We ran r²SCAN on the (100) surface of Zr5MnSb2 (I4/mcm) and found that its surface energy per unit area is 1.4 J/m^2.
When the (010) surface of orthorhombic strontium metaniobate (Pbcn) is calculated with r²SCAN, the surface energy per unit area is 0.8 J/m^2.
When the (321) surface of A15 trimolybdenum silicide (Pm3̄n) is calculated with r²SCAN, the surface energy per unit area is 2.9 J/m^2.
We ran GGA-PBEsol on the (10-12) surface of MgIr2 (P63/mmc) and found that its surface energy per unit area is 2.0 J/m^2.
We ran r²SCAN on the (110) surface of cubic AlMnRu₂ (Fm3̄m) and found that its surface energy per unit area is 2.6 J/m^2.
When the (12̄1) surface of triclinic Cd₂Na₁₃ (P1̄) is calculated with r2SCAN+rVV10, the surface energy per unit area is 0.3 J/m^2.
When the (01-11) surface of La2O2Te (P-3m1) is calculated with r²SCAN, the surface energy per unit area is 0.4 J/m^2.
We ran r²SCAN on the (30-32) surface of HfRuGa (P-62m) and found that its surface energy per unit area is 2.0 J/m^2.
We ran r²SCAN on the (114) surface of tetragonal CaO₆Sr₂W and found that its surface energy per unit area is 1.2 J/m^2.
We ran r²SCAN on the (0001) surface of 211 MAX phase AlCZr₂ and found that its surface energy per unit area is 1.9 J/m^2.
We ran r²SCAN on the (0001) surface of rhombohedral Bi₆O₁₂Sn (R3̄) and found that its surface energy per unit area is 0.4 J/m^2.
When the (103) surface of Ba2AgGa7 (P-4m2) is calculated with r²SCAN, the surface energy per unit area is 0.8 J/m^2.